Computed values

When a neutral Zn vacancy in ScPt2Zn (space group I4/mmm) (32-atom cell, from the pure elements) is calculated with GGA-PBEsol, the E_form is 1.6 eV.
When neutral antisite gallium on the tellurium sublattice (Ga(Te)) in a sheet of ordered GaTe0.5Se0.5 (32-site supercell, all Δμ = 0 relative to the elemental phases) is calculated with PET-OMat-S (machine-learned potential), the E_form is 2.1 eV.